According to ωB97M-V/SMD//B3LYP-D4 with no outer waters, aqueous [MoO2(C6H6O7)(OH)]⁻ (distorted octahedral, singlet, ligand bound by 1 alcohol O and 2 carboxyl O, protonated at carboxyl O ×2; ligand, in any protonation state: citrate) has a Wiberg bond order from Mo to the ligand's alcohol O of 0.69, a minimum Wiberg bond order between Mo and a carboxyl O of the ligand of 0.12, a highest Mo–O(carboxyl) Wiberg bond order of 0.28, a WBI_min(Mo–O<sub>oxo</sub>) of 1.67, a largest Wiberg bond order between Mo and an oxo ligand of 1.68 and a Mo–OH Wiberg bond index of 0.76.
According to ωB97M-V/SMD//B3LYP-D4 with no outer waters, [MoO<sub>2</sub>(C<sub>3</sub>H<sub>5</sub>O<sub>3</sub>)(OH)(H<sub>2</sub>O)] in water (distorted octahedral, singlet, ligand bound by 1 alcohol O and 1 carboxyl O, protonated at carboxyl O; ligand, in any protonation state: L-lactate) has a Wiberg bond order from Mo to the ligand's alcohol O of 0.71, a WBI(Mo–O_carboxyl) of 0.18, a WBI_min(Mo–O<sub>oxo</sub>) of 1.69, a largest Wiberg bond order between Mo and an oxo ligand of 1.71, a Mo–OH Wiberg bond index of 0.75 and a Mo–OH2 Wiberg bond index of 0.16.